Hg3Zn3TeSe5 (space group P31m)
functional: DFT-PBEsol
HgZnSe2–HgZnTe2 mixing energy (P3m1 endmembers as reference): -1.817 meV/atom